Computed values

crystal  space group  case  functional  remark  result
HfZrO4  Pc, No. 7  H_i–W_Hf pair, polar orthorhombic phase, Hf and Zr in alternate (001) planes, charge 0, spin 1/2, about C1 symmetry, nucleus: W with 1 H at 1.65 Å and 7 O at 2.05 to 2.22 Å, part of the defect and with the most spin  r2SCAN on HSE06 geometries  transition-metal guests' couplings missed their lab check; the orbital term is left out, and may be large; the isotropic part lacks core polarization; in a test radical the isotropic part was over 25% off the all-electron value  axial hyperfine parameter b for ¹⁸³W (with A∥ = a + 2b) -30.2 MHz
conversion of adsorbed CHCHCHCHCH and adsorbed oxygen into adsorbed CHCHCHCHC and adsorbed OH on Pt(111)  -  -  RPBE//rev-vdW-DF2  not checked against measurements  energy change of the surface reaction, each species adsorbed on its own -0.13 eV
otherwise clean AlN(10-10) surface  -  reaction B(C2H5)3(g) + NH2* → NH(B(C2H5)2)* + C2H6(g) (exchange with a surface group; the two bonds swap partners) at a surface Al atom, hydrogen attached to an adjacent nitrogen atom, in-plane cell area 1.23 nm²  r2SCAN+rVV10  not checked against measurements  E(TS) − E(adsorbed reactants) 1.91 eV; transition-state energy relative to the separated reactants 0.06 eV; activation barrier for the reverse reaction, starting from the adsorbed products 2.39 eV
antipolar orthorhombic Pbca Hf0.5Zr0.5O2  -  lattice-matched to the polar phase's (101) plane under -2% biaxial strain, own minimum-energy orientation, cation disorder from a single Hf16Zr16O64 SQS  r2SCAN+rVV10  -  volume/cation 32.62 Å^3; mean in-plane stress (tensile positive) -7.2 GPa